| Crystal | Symmetry | System | Theory | Remark | Result |
|---|---|---|---|---|---|
| nickeline (nickel arsenide) | - | +2% biaxial strain in the (11-20) plane, other dimensions held | GGA-PBEsol | - | D(E) averaged from about 0.2 eV below to about 0.2 eV above E_F 0.581 states/eV per atom; ⟨v_F⟩ 5.623 10⁵ m/s; Drude ħω_p (rms average over x, y and z) 6.373 eV; direction-averaged ρλ 8.223 10⁻¹⁶ Ω m²; strain energy E_s 11.40 meV atom⁻¹; mean in-plane normal stress in the tension-positive convention 6.162 GPa |
| BaZn | Pm-3m | - | r²SCAN+SOC | - | D(E) averaged from about 0.2 eV below to about 0.2 eV above E_F 0.744 states/eV per atom; ⟨v_F⟩ 6.273 10⁵ m/s |
| TiNb3 | P4/mmm | - | GGA-PBE | - | D(E) averaged from about 0.2 eV below to about 0.2 eV above E_F 1.670 states/eV per atom; ⟨v_F⟩ 3.887 10⁵ m/s |
| A15 SnV3 | - | - | GGA-PBE | - | D(E) averaged from about 0.2 eV below to about 0.2 eV above E_F 1.435 states/eV per atom |
| Hf2MoN4Nb | #119 | - | GGA-PBE | - | D(E) averaged from about 0.2 eV below to about 0.2 eV above E_F 0.549 states/eV per atom |
| COVW | #160 | - | r²SCAN | - | D(E) averaged from about 0.2 eV below to about 0.2 eV above E_F 0.469 states/eV per atom; ⟨v_F⟩ 4.437 10⁵ m/s; Drude ħω_p (rms average over x, y and z) 5.113 eV; Drude ħω_p (ab-plane component) 6.163 eV; ω_p ∥ c 1.571 eV; direction-averaged ρλ 9.443 10⁻¹⁶ Ω m² |
| β-brass (CuZn) | #221 | +2% biaxial strain in the (111) plane, other dimensions held | GGA-PBEsol | - | D(E) averaged from about 0.2 eV below to about 0.2 eV above E_F 0.249 states/eV per atom; ⟨v_F⟩ 12.83 10⁵ m/s; Drude ħω_p (rms average over x, y and z) 9.654 eV; Drude ħω_p (ab-plane component) 9.644 eV; ω_p ∥ c 9.674 eV; direction-averaged ρλ 7.141 10⁻¹⁶ Ω m² |
| RhRu | #156 | on the lattice of RhCu | GGA-PBEsol | - | D(E) averaged from about 0.2 eV below to about 0.2 eV above E_F 0.939 states/eV per atom; ⟨v_F⟩ 5.147 10⁵ m/s; Drude ħω_p (rms average over x, y and z) 8.180 eV; Drude ħω_p (ab-plane component) 8.835 eV; ω_p ∥ c 6.681 eV; direction-averaged ρλ 4.791 10⁻¹⁶ Ω m² |
| Mo2Ta | #139 | on the lattice of TaNi2 | GGA-PBE | - | D(E) averaged from about 0.2 eV below to about 0.2 eV above E_F 0.606 states/eV per atom; ⟨v_F⟩ 7.173 10⁵ m/s |
| anti-CdI2-type silver(I) oxide | - | - | GGA-PBEsol | - | D(E) averaged from about 0.2 eV below to about 0.2 eV above E_F 0.633 states/eV per atom; ⟨v_F⟩ 3.868 10⁵ m/s; Drude ħω_p (rms average over x, y and z) 4.848 eV; Drude ħω_p (ab-plane component) 4.812 eV; ω_p ∥ c 4.919 eV; direction-averaged ρλ 10.12 10⁻¹⁶ Ω m² |
| AlCoNiTa | #99 | on the lattice of TaRuNiAl | GGA-PBEsol | - | D(E) averaged from about 0.2 eV below to about 0.2 eV above E_F 1.039 states/eV per atom; ⟨v_F⟩ 3.003 10⁵ m/s; spin polarisation near the Fermi level 0.23 %; largest single-site spin moment (m_max) 0.535 μ_B; Drude ħω_p (rms average over x, y and z) 4.739 eV; Drude ħω_p (ab-plane component) 4.839 eV |
| LiPbPd2 | #225 | - | WC | - | D(E) averaged from about 0.2 eV below to about 0.2 eV above E_F 0.423 states/eV per atom; ⟨v_F⟩ 7.945 10⁵ m/s |
| Hf (hafnium) | #225 | - | GGA-PBE | - | D(E) averaged from about 0.2 eV below to about 0.2 eV above E_F 1.416 states/eV per atom; ⟨v_F⟩ 4.770 10⁵ m/s; Drude ħω_p (rms average over x, y and z) 6.563 eV; direction-averaged ρλ 5.960 10⁻¹⁶ Ω m² |
| YNiBC | P4/nmm | - | DFT-LDA | - | D(E) averaged from about 0.2 eV below to about 0.2 eV above E_F 0.193 states/eV per atom |
| MgRh | #221 | on the lattice of RhAl | GGA-PBEsol | doubtful | D(E) averaged from about 0.2 eV below to about 0.2 eV above E_F 0.528 states/eV per atom; ⟨v_F⟩ 6.754 10⁵ m/s |
| Hf2TiTaN4 | I-4m2 | - | RPBE | - | D(E) averaged from about 0.2 eV below to about 0.2 eV above E_F 0.424 states/eV per atom |